Relaxed structures from a DFT study of the recoil ejection of SiCl2 from the surface of α-quartz SiO2(0001) with 9.7 geminal silanols per nm², then modified (OH replaced by Cl: 6.3 per nm²)

They can include metastable forms, forms that only their symmetry keeps from distorting, and reference structures, such as a clean host or a free molecule. Many lattices were held, and may come from another functional. Learned potentials proposed many of the starting structures, and made any amorphous part.

A slab (9 Cl, 19 H, 75 O and 35 Si atoms), relaxed in r2SCAN with the first 56 atoms held:
138
Lattice="12.8783 0 0 -6.4392 11.153 0 0 0 26.1" pbc="T T F"
O 4.898 0.035 2
H 0.004 0.703 2.009
O 0.299 1.628 2
H 8.283 2.296 2.009
O 8.578 3.221 2
H 3.683 3.89 2.009
O 3.978 4.815 2
H -0.916 5.483 2.009
O -0.621 6.408 2
H 7.363 7.076 2.009
O 7.658 8.001 2
H 2.764 8.669 2.009
O 3.058 9.595 2
H -1.836 10.263 2.009
H 6.634 0.006 2.192
H 2.035 1.599 2.192
H 10.314 3.192 2.192
H 5.714 4.786 2.192
H 1.115 6.379 2.192
H -3.484 7.972 2.192
H 4.794 9.565 2.192
O 7.541 0.274 2.441
O 2.942 1.867 2.441
O -1.658 3.46 2.441
O 6.621 5.053 2.441
O 2.022 6.647 2.441
O -2.578 8.24 2.441
O 5.701 9.833 2.441
Si 4.106 0.968 3.098
Si -0.493 2.562 3.098
Si 7.786 4.155 3.098
Si 3.187 5.748 3.098
Si -1.413 7.341 3.098
Si 6.866 8.935 3.098
Si 2.267 10.528 3.098
O 9.677 0.513 3.697
O 5.077 2.107 3.697
O 0.478 3.7 3.697
O 8.757 5.293 3.697
O 4.157 6.887 3.697
O -0.442 8.48 3.697
O -5.042 10.073 3.697
O -0.869 1.538 4.291
O 7.41 3.131 4.291
O 2.81 4.724 4.291
O -1.789 6.317 4.291
O 6.49 7.911 4.291
O 1.891 9.504 4.291
O -2.709 11.097 4.291
Si 10.744 0.739 4.89
Si 6.144 2.333 4.89
Si 1.545 3.926 4.89
Si -3.054 5.519 4.89
Si 5.225 7.113 4.89
Si 0.625 8.706 4.89
Si -3.974 10.299 4.89
O 6.585 0.903 5.471
O 2.006 2.519 5.512
O 10.315 4.109 5.499
O 1.115 7.309 5.513
O -3.521 8.879 5.482
O 4.808 10.486 5.505
O 5.774 5.734 5.56
O 10.077 1.577 6.097
O 5.486 3.171 6.093
O 0.84 4.804 6.084
O 9.155 6.354 6.104
O 4.519 7.942 6.069
O -0.088 9.544 6.085
O -4.677 11.145 6.086
Si 1.707 1.479 6.712
Si 10.03 3.07 6.703
Si 5.479 4.649 6.734
Si 0.833 6.292 6.741
Si -3.785 7.851 6.699
Si 4.509 9.422 6.682
Si -0.113 11.037 6.691
O 8.576 3.285 7.349
O 4.001 4.893 7.31
O 3.052 9.637 7.318
O 0.282 1.76 7.412
O 7.643 8.053 7.379
O 4.923 0.139 7.454
O -0.528 6.685 7.516
O 7.539 0.108 7.734
O -2.66 8.136 7.809
O 2.829 1.671 7.851
O -1.752 3.289 7.87
O 1.992 6.443 7.85
O 5.59 9.575 7.867
O 6.529 4.704 7.973
Si 2.331 10.511 8.447
Si 3.276 5.72 8.479
Si 6.87 8.87 8.54
Si 4.071 0.961 8.567
Si -0.462 2.625 8.565
Si 7.795 3.917 8.613
Si -1.409 7.512 8.607
O 9.783 0.444 9.089
O 4.262 6.833 9.093
O 0.5 3.762 9.177
O -5.081 10.037 9.158
O 4.982 2.091 9.274
O -0.614 8.747 9.303
O 8.73 4.984 9.387
O 7.429 2.699 9.635
O 2.86 4.702 9.661
O -1.945 6.436 9.682
O 1.812 9.559 9.656
O 3.57 0.012 9.775
O -0.884 1.639 9.782
O 6.488 7.895 9.774
O 6.443 0.144 10.19
Si 6.248 1.758 10.231
Si 0.3 9.696 10.243
Si 10.828 0.673 10.287
Si -3.96 10.13 10.317
Si 1.482 4.26 10.357
Si -2.913 5.362 10.361
Si 5.205 7.108 10.374
O -3.194 8.761 10.639
O -2.002 4.101 10.769
O 5.005 10.413 10.786
Cl 5.771 5.407 11.287
Cl 0.74 5.853 11.348
H -3.509 8.127 11.302
H 4.271 8.888 11.275
H 5.814 10.441 11.327
H 10.52 3.425 11.363
O 4.414 7.949 11.512
Cl 1.882 2.801 11.681
Cl 9.824 1.44 11.902
Cl -4.887 10.71 12.048
Cl 9.172 6.117 12.102
Cl 5.934 2.208 12.171
Cl 0.191 9.129 12.168
H 4.93 8.43 13.214
Cl 5.318 9.157 14.221
